DFT results

AlGa5N2Sb4 in P3m1 was studied in DFT-PBEsol, where its lowest zone-centre optic mode frequency (negative when imaginary) equals -33.21 cm^-1.